{"compound": "wurtzite AlN", "space_group": "P6_3mc, hexagonal", "system": "Zr_Al–V_Al, charge -1, spin 1/2, about C1 symmetry, nucleus: Al with 4 N at 1.87 to 1.89 Å, 1.87 Å from the atom with the most spin", "method": "PBEsol on HSE06 geometries", "remark": "the sign means little, as η is near 1", "²⁷Al C_Q [MHz]": -3.55}